We ran r2SCAN+U on orthorhombic YbCrTeO6 (P21212) and found that its energy of formation is -2.13 eV per atom.
We ran DFT (r2SCAN) on orthorhombic Th5C3H4 (Immm) and found that its energy of formation is -0.49 eV per atom.